With HSE, we obtain for MgY2Ag [P4/mmm] a bulk modulus of 52 GPa.